DFT results

1. EtNH2 adsorbed on bare cubic TaN(100), distorted, undissociated, 0.65 molecules/nm²: r2SCAN+rVV10 (remark: the thin slab distorts; the surface is metastable, as it has a lower form) surface deformation energy 0.11 eV, energy cost of distorting the adsorbate from its free geometry to its adsorbed geometry 0.02 eV, adsorbate-slab interaction energy, excluding deformation energies -1.76 eV, nonlocal dispersion contribution to the adsorption energy -0.32 eV
2. *CH3CH2C → *CH3CHC + *H over Mo(110): harmonic transition-state theory on RPBE//rev-vdW-DF2 log₁₀ of the forward rate constant kf (s⁻¹) at 200 °C 7.7, log₁₀ of the forward rate constant kf (s⁻¹) at 300 °C 8.5, log₁₀ of the forward rate constant kf (s⁻¹) at 400 °C 9.1, log10 of the reverse rate coefficient in s⁻¹ per surface site at 300 °C, for unit coverages of the reacting species 7.9
3. gaseous TaCl5(NMe3)⁻, doublet, anion of: pentachloro(trimethylamine)tantalum: ωB97X-D3(BJ) largest ∠Cl–Ta–N 175 degrees
4. Si(100)-(2×1), with one H on each dimer atom, etch step (*Ge)2(*SiH)SiH + F2(g) → (*Ge)(*SiH)SiHF + *GeF (F2 breaking the Si-Ge back bond; Ge in place of two of the site's Si neighbours), 1.18 nm² cell: RPBE//r2SCAN+rVV10 (remark: not checked against measurements) product energy with respect to the separated reactants -5.43 eV
5. β-Si3N4(0001) surface terminated with 6.0 OH nm⁻² and 6.0 NH nm⁻², HfCl4 adsorbed on a full inhibitor layer of bis(dimethylamino)dimethylsilane (bound by SiMe2(NMe2)2 + H* → SiC4H12N* + C2H7N; 2.0 per nm²), less one molecule per cell,, 1.50 nm² periodic slab model: ωB97M-V//r2SCAN+rVV10 (remark: not checked against measurements; includes a rearrangement of the surface; the slab has a lower form) adsorption energy for molecular (undissociated) adsorption, negative if favourable -1.76 eV
6. a-InGaZnO4 (cooling rate 270 K/ps), O atom (bonded to 2 In, 1 Ga and 1 Zn; 2.70 Å from the defect) at interstitial H (charge -1; as H on metal; nearest metals Zn at 1.7 Å, In at 1.8 Å, Ga at 3.0 Å, Zn at 3.0 Å and Ga at 3.5 Å): HSE06 on r2SCAN geometries (remark: such values missed their lab check; a learned potential made the glass; usually not the lowest form at this charge) ¹⁷O quadrupole coupling C_Q (eQV_zz/h) -3.28 MHz
7. gaseous Nb(SH)5, name: pentakis(sulfanyl)niobium: binary-encounter-Bethe (BEB) theory on Hartree-Fock orbitals with an ωB97M-V threshold (remark: not checked against measurements; Hartree-Fock's electronic state may differ from DFT's) maximum total EI cross section 23.4 Å², electron kinetic energy at the ionisation cross-section peak (E_peak) 64 eV
8. gas-phase dissociative ionization e⁻ + SiCl(OEt) → SiCl + OEt⁺ (rearranged) + 2 e⁻: B2GP-PLYP-D3(BJ)//ωB97X-D3(BJ) (remark: not checked against measurements) thermodynamic threshold energy at 0 K 11.09 eV
9. amorphous In-Ga-Zn oxide (In:Ga:Zn = 1:3:2), O atom (bonded to 2 Ga and 1 Zn at 1.88 to 2.04 Å), defect-free, quenched sample 5: r2SCAN with semicore states (remark: such values missed their lab check; a learned potential made the glass) ¹⁷O quadrupole coupling C_Q (eQV_zz/h) 3.15 MHz
10. perovskite CaTiO3 with 1 N_O and 1 F_O substitutions in 8 formula units, stress-free P1 cell, most stable ordering found, pseudocubic frame with a ≤ b ≤ c: LDA (remark: not checked against measurements) a 3.754 Å, b-axis lattice constant 3.768 Å, c 3.804 Å, volume per f.u. 53.80 Å³, mean interoctahedral B–X–B bond angle 152.6 degrees, max. cell-angle deviation from 90° 1.3 degrees
11. LiAl3 in Pm-3m, aluminum on the lithium site (Al_Li): r2SCAN + dilute-defect thermodynamics with r2SCAN vibrations (remark: not checked against measurements) base-10 logarithm of the equilibrium number of defects per lattice site at 400 °C in the stoichiometric compound -2.3, log10 ceq (per lattice site) at 400 °C, Al-rich by 0.2 at.% -2.2, log10 ceq (per lattice site) at 400 °C, Li-rich by 0.2 at.% -2.4
12. single W atom on free-standing monolayer 1H-MoS2 with a single Mo vacancy: r2SCAN+rVV10 (remark: not checked against measurements; the atom falls into the opening, which then holds it; leaving the opening costs more) ΔE‡ for passage through the sheet, relative to the landing site 0.00 eV